Simulation summary

- bare Mo(110) slab, MoOCl4 adsorbed on a full inhibitor layer of butanethiol (bound by BuSH → C4H9S* + ½ H2; 5.9 per nm²), less one molecule per cell,, supercell area of 1.54 nm²: r2SCAN+rVV10 (remark: the inhibitors move aside, over an unknown barrier) shortest adsorbate–surface Cl–Mo distance (Cl of the adsorbate, Mo of the surface) 2.46 Å, shortest adsorbate–surface O–Mo distance (O of the adsorbate, Mo of the surface) 2.06 Å, closest-contact distance r_min from adsorbate Mo to surface Mo 2.78 Å, z-position of the precursor Mo relative to the top heavy atom of the undisturbed layer -4.7 Å, adsorbate net charge from Bader analysis -2.46 e